MACE-MPA-0 (machine-learned potential) gives TiCrC (space group R3m, #160) an energy of formation of -0.36 eV/atom. PBE+U gives Mn4PbO8 (space group C2/m) an energy of formation of -1.72 eV/atom. PBE predicts that CaFeSi (space group P6₃/mmc, #194) has an energy of formation of -0.13 eV/atom. LDA predicts that NaAgSe (space group P4/nmm, #129) has an energy of formation of -0.61 eV/atom.